First-principles data

With optB86b-vdW, we obtain for Rh7Co in Fm-3m (remark: not the ground state) an energy of formation of 0.03 eV per atom.

With optB88-vdW, we obtain for MoW<sub>5</sub>Ru<sub>2</sub>C<sub>2</sub>N<sub>2</sub> in C2 (remark: doubtful: it includes the strain energy of another functional's geometry) an energy of formation of -0.11 eV per atom.

With DFT-r2SCAN, we obtain for Sr<sub>3</sub>W<sub>2</sub>O<sub>9</sub> in R-3m an energy of formation of -2.91 eV per atom.

Calculations on TiNb<sub>5</sub>C<sub>3</sub> in P31m with DFT-PBEsol yield an energy of formation of -0.58 eV per atom.

With DFT-r2SCAN, we obtain for Rb4SnGe3Sb2Bi2 in Cm an energy of formation of -0.29 eV per atom.

Calculations on Hf<sub>3</sub>TiCN<sub>3</sub> in Pmm2 with DFT-HSE06 (remark: doubtful: it includes the strain energy of another functional's geometry) yield an energy of formation of -1.62 eV per atom.

With rMS-RPBEl, we obtain for Hf2VPt in Fm-3m an energy of formation of -0.53 eV per atom.

With DFT-PBEsol, we obtain for LaTi<sub>2</sub>Ga<sub>2</sub> in I4/mmm an energy of formation of -0.38 eV per atom.